Computed values

a single Ir adatom at a B step (with a triangular microfacet), with Ru in every second site of its edge, of Ir(111) by transition-state theory on r2SCAN+rVV10 with PBEsol's prefactor (remark: this method missed its lab check on barriers; the slab's magnetism may be an artefact; the added element's arrangement is assumed; the prefactor is assumed, and may be tenfold off) → Γ_ex per path for step descent at 25 °C 73000 s⁻¹, Γ_ex per path for step descent at 100 °C 2.4e+06 s⁻¹, Γ_ex per path for step descent at 250 °C 1.3e+08 s⁻¹, Γ_ex per path for step descent at 400 °C 1.1e+09 s⁻¹
single Ni adatom at a close-packed step of V(110) by transition-state theory on PBEsol (remark: the same calculation in r2SCAN+rVV10 missed its lab check on barriers; the adatom is metastable, as it's lower once it enters or rearranges the surface; the prefactor is assumed, and may be tenfold off) → Γ_ex per path for step descent at 25 °C 7.1e+06 s⁻¹, Γ_ex per path for step descent at 100 °C 8.9e+07 s⁻¹, Γ_ex per path for step descent at 250 °C 1.6e+09 s⁻¹, Γ_ex per path for step descent at 400 °C 7.9e+09 s⁻¹